crystal	system	method	remark	⁷¹Ga quadrupolar coupling constant C_Q [MHz]
reduced-density amorphous InGaZnO$_4$ (ρ = 4.75 g cm⁻³)	Ga atom (bonded to 4 O; 3.10 Å from the defect) at interstitial H (charge +1; as a hydroxyl; nearest metals Ga at 2.3 Å, Ga at 2.6 Å, In at 2.7 Å, Ga at 2.9 Å and Ga at 3.1 Å)	LAK on r2SCAN geometries	such values missed their lab check; a learned potential made the glass; includes a lasting rearrangement of the glass	19.7